{"compound": "0.5 ML O(3-fold hollow)/Mo(110)-(2×1)", "system": "C atom (in C12H10Co2O6; bonded to O and Co; one of 5 alike) of reacted dicobalt hexacarbonyl tert-butylacetylene (rearranged), surface coverage 0.55 nm⁻²", "method": "r2SCAN ΔSCF on r2SCAN+rVV10 geometries", "remark": "its lab check passed, but had no case like this; other products may be lower", "C 1s binding energy (referenced to the Fermi level, calibrated to one measured line) [eV]": 286.71}